Crystal & System & Method & Remark & Result \\
\hline
amorphous InGaZnO4 cooled from the melt at 270 K/ps & In atom (neighbours O at 2.06, 2.09 and 2.19 Å; nearest metal In at 3.02 Å; 2.47 Å from the defect) with the most spin in its sphere at an O vacancy holding one H (charge 0; as H on metal; the missing O was bonded to 2 In and 2 Zn; nearest metals Zn at 1.9 Å, In at 2.0 Å, In at 2.5 Å, Zn at 2.8 Å and In at 3.5 Å) & r2SCAN meta-GGA & a learned potential made the glass; this form is never the stable one in HSE06 & local s spin magnetization inside the PAW sphere 0.143 electrons; np↑ − np↓ within the atomic PAW sphere 0.100 electrons; atomic d spin population ρd within the PAW radius 0.004 electrons \\
(001) facet of monoclinic HfO2 hydroxylated to 7.6 bridging OH sites per nm² & band of the bend of OH bonded to two Hf (the highest in wavenumber of 3 such; 2 modes per cell) at the reacting site before the step O-H* + SiMe3(NMe2) → O-SiMe3* + HNMe2, slab model with a cell area of 1.1 nm² & rev-vdW-DF2 & not checked against measurements & IR intensity per cell with the field normal to the surface 1.2 km/mol \\
reaction Mo(C6H6)(CO)3* → Mo(cyclo[CCHCHCHCHCH])(CO)3* + H* on Mo(110) & - & r2SCAN+rVV10//rev-vdW-DF2 & this method puts whole depositions too far uphill & energy of reaction with all species adsorbed separately -0.26 eV \\
a shorted capacitor of polar (Pca21) Hf0.5Zr0.5O2 (111) between Ru(0001) electrodes & 6 cation planes thick, ordered alloy, hcp Ru strained to fit the film, abrupt single-domain model, polarization counted from cubic fluorite, with 1/2 F added for each outermost cation at its top interface, polarized away from the top interface & RPBE on r2SCAN+rVV10 geometries & not checked against measurements & internal electric field along the film normal (positive along the polarization) 1.8 MV/cm \\
gas-phase dissociative electron attachment e⁻ + Mo(NtBu)(NMe2)2 → Mo(NtBu)(NMe2)⁻ + NMe2 & - & r2SCAN-D4//ωB97X-D3(BJ) & not checked against measurements; a ground state's spin is unsure & thermochemical reaction threshold ΔE(0 K) 2.35 eV \\
a-Al2O3 (7.2 F/nm²) & F atom (bonded to 2 Al of the surface) of reacted NF3 (split into NO (with O from the slab, with no bond to the surface) and 3 × F (on Al)), at a coverage of 0.90/nm² & r2SCAN+rVV10 & one small patch, and a learned potential made the glass; the surface is metastable, as it has a lower form; other products may be lower & min. F-Al bond length (to surface) 1.85 Å; maximum F–Al bond distance to the substrate 1.89 Å; vertical distance above the highest heavy atom of the adsorbate-free surface -1.7 Å \\
Hf0.5Zr0.5O2 (polar orthorhombic, Pca2_1) co-doped with Al on 12.5% and Ce on 6.25% of cation sites, with charge-compensating vacancies on 3.12% of the O sublattice & zero stress, single Hf13Zr13Al4Ce2O62 SQS, lowest-energy unconstrained switching path found, 32 f.u. reversed & r2SCAN+rVV10 & - & transition-state volume per cation 33.35 Å³; calculated band gap Eg (at the transition state) 1.7 eV \\
gas-phase SiHBrI2 fragmenting into SiBrI2 and atomic hydrogen & - & r2SCAN-D4//ωB97X-D3(BJ) & not checked against measurements & BDE at 0 K 3.37 eV \\